DFT results

Mo(110) on Al-ended V2AlC(0001) (211 MAX structure) was studied in r2SCAN+rVV10 (remark: this method failed its lab check), where its work of separation equals 4.70 J/m², its work of adhesion (at most twice the metal's surface energy) equals 4.70 J/m² and its contact angle equals 67 degrees.
orthorhombic Cu3Al(100) on a tungsten(110) [Im-3m] substrate was studied in r2SCAN+rVV10, where its work of separation equals 4.19 J/m², its shortest distance across equals 2.49 Å and its contact potential equals -0.10 eV.
cubic zirconium dodecaboride (100) on an orthorhombic hafnium digermanide (010) substrate was studied in r2SCAN+rVV10, where its work of separation equals 3.25 J/m², its shortest distance across equals 2.30 Å and its contact potential equals 1.12 eV.
Within r2SCAN+rVV10, cubic TiRe(100) on a rhombohedral Y6WO12(01-12) substrate (remark: this method failed a lab check: work of separation) is found to have a work of separation of 2.09 J/m².